First-principles data

DLPNO-CCSD(T)/CBS//B3LYP-D4 plus ωB97M-V/SMD solvation with no outer waters and a literature proton hydration energy run on aqueous protolytic equilibrium [Al(HSO4)(H2O)5]²⁺ ⇄ [Al(SO4)(H2O)5]⁺ + H⁺, ligand, in any protonation state: sulfate (remark: the same calculation in ωB97M-V/SMD missed its lab check; the method's mean absolute error on like measurements is 4.4 log units) finished: pKa (25 °C) = -7.8
PBE0-D3(BJ)/SMD//B3LYP-D4 with no outer waters and a literature proton hydration energy run on aqueous equilibrium [BaF(H2O)7]⁺ + H2O ⇌ [BaF(OH)(H2O)7] + H⁺ (remark: the same calculation in ωB97M-V/SMD missed its lab check; the method's mean absolute error on like measurements is 4.1 log units) finished: pKa (25 °C) = 20.9
r²SCAN-D4/SMD//B3LYP-D4 with no outer waters and a literature proton hydration energy run on the aqueous equilibrium [Ag(H2O)5]⁺ ⇌ [Ag(OH)(H2O)] + 3 H2O + H⁺ (remark: the same calculation in ωB97M-V/SMD missed its lab check; the method's mean absolute error on like measurements is 4.0 log units; a structure keeps a stray imaginary mode) finished: pKa (25 °C) = 8.9
ωB97M-V/SMD//B3LYP-D4 with no outer waters and a literature proton hydration energy run on aqueous equilibrium [Ge(C4H4O6)(OH)3(H2O)]⁻ ⇌ [Ge(C4H3O6)(OH)3]²⁻ + H2O + H⁺, ligand, in any protonation state: L-tartrate (remark: this method missed its lab check; the method's mean absolute error on like measurements is 4.1 log units) finished: pKa (25 °C) = -0.4, standard Gibbs free energy of reaction at 25 °C = -2.2 kJ/mol
r²SCAN-D4/SMD//B3LYP-D4 with no outer waters and a literature proton hydration energy run on aqueous equilibrium [MoO2(C6H4O2)(OH)(H2O)]⁻ ⇌ [MoO3(C6H4O2)]²⁻ + H2O + H⁺, ligand, in any protonation state: catecholate (remark: the same calculation in ωB97M-V/SMD missed its lab check; the method's mean absolute error on like measurements is 4.0 log units) finished: pKa (25 °C) = 8.3
r²SCAN-D4/SMD//B3LYP-D4 with 12 explicit outer waters run on protolytic equilibrium [CrO2(OH)2] ⇌ [CrO3(OH)]⁻ + H⁺ in aqueous medium (remark: the same calculation in ωB97M-V/SMD missed its lab check; the method's mean absolute error on like measurements is 2.6 log units; a species often fell apart among outer waters) finished: pKa (25 °C) = -4.0
ωB97M-V/C-PCM//B3LYP-D4 with no outer waters and a literature proton hydration energy run on dissociation C7H5NO4 ⇌ C7H4NO4⁻ + H⁺ in water, ligand, in any protonation state: dipicolinate (remark: the same calculation in ωB97M-V/SMD missed its lab check) finished: pKa (25 °C) = 3.8
LC-ωPBE-D3(BJ)/SMD//B3LYP-D4 with no outer waters and a literature proton hydration energy run on reaction [Co(C6H5O2)(H2O)4]⁺(aq) ⇌ [Co(C6H4O2)(H2O)4](aq) + H⁺(aq), ligand, in any protonation state: catecholate (remark: the same calculation in ωB97M-V/SMD missed its lab check; the method's mean absolute error on like measurements is 4.1 log units) finished: pKa (25 °C) = 8.9
PBE0-D3(BJ)/SMD//B3LYP-D4 with no outer waters and a literature proton hydration energy run on addition of H2O to aqueous [Ge(C4H4O6)(OH)2(H2O)] with loss of H⁺ to form [Ge(C4H4O6)(OH)3(H2O)]⁻, ligand, in any protonation state: L-tartrate (remark: the same calculation in ωB97M-V/SMD missed its lab check; the method's mean absolute error on like measurements is 4.1 log units) finished: pKa (25 °C) = 3.8
DLPNO-CCSD(T)/CBS//B3LYP-D4 plus ωB97M-V/SMD solvation with no outer waters and a literature proton hydration energy run on [Zn(NO3)(H2O)5]⁺ = [Zn(NO3)(OH)(H2O)3] + H2O + H⁺ (aqueous), ligand, in any protonation state: nitrate (remark: the same calculation in ωB97M-V/SMD missed its lab check; the method's mean absolute error on like measurements is 4.4 log units) finished: pKa (25 °C) = 7.4
r²SCAN-D4/SMD//B3LYP-D4 with no outer waters and a literature proton hydration energy run on aqueous equilibrium [CoF3(H2O)2]⁻ ⇌ [CoF3(OH)]²⁻ + H2O + H⁺ (remark: the same calculation in ωB97M-V/SMD missed its lab check; the method's mean absolute error on like measurements is 4.0 log units) finished: pKa (25 °C) = 12.6
PBE0-D3(BJ)/SMD//B3LYP-D4 with no outer waters and a literature proton hydration energy run on aqueous protolytic equilibrium [Ni(NH3)3(H2O)3]²⁺ ⇄ [Ni(NH3)3(OH)(H2O)2]⁺ + H⁺ (remark: the same calculation in ωB97M-V/SMD missed its lab check; the method's mean absolute error on like measurements is 4.1 log units) finished: pKa (25 °C) = 14.7
ωB97M-V/C-PCM//B3LYP-D4 with no outer waters and a literature proton hydration energy run on aqueous equilibrium H2P2O7²⁻ ⇌ HP2O7³⁻ + H⁺, ligand, in any protonation state: pyrophosphate (remark: the same calculation in ωB97M-V/SMD missed its lab check) finished: pKa (25 °C) = 16.5
ωB97M-V/SMD//B3LYP-D4 with 12 explicit outer waters run on dissociation C6H5N3 ⇌ C6H4N3⁻ + H⁺ in water, ligand, in any protonation state: benzotriazole (remark: the method's mean absolute error on like measurements is 1.1 log units) finished: pKa (25 °C) = 8.4, standard Gibbs free energy of reaction at 25 °C = 47.9 kJ/mol
ωB97M-V/C-PCM//B3LYP-D4 with no outer waters and a literature proton hydration energy run on aqueous equilibrium [Sn(H2O)6]⁴⁺ ⇌ [Sn(OH)(H2O)5]³⁺ + H⁺ (remark: the same calculation in ωB97M-V/SMD missed its lab check) finished: pKa (25 °C) = -30.0
r²SCAN-D4/SMD//B3LYP-D4 with 12 explicit outer waters run on reaction [Ru(NH3)4(H2O)2]³⁺ ⇌ [Ru(NH3)4(OH)(H2O)]²⁺ + H⁺ in aqueous solution (remark: the same calculation in ωB97M-V/SMD missed its lab check; the method's mean absolute error on like measurements is 2.6 log units) finished: pKa (25 °C) = 1.2